We ran r2SCAN meta-GGA on CrBe$_{7}$ in Fm$\bar{3}$m and found that its net magnetic moment μ is 0.00 μB/atom.
We ran HSE06 hybrid DFT on La$_{3}$Sc$_{2}$Al$_{3}$O$_{12}$ in Ia$\bar{3}$d and found that its net magnetic moment μ is 0.00 μB/atom.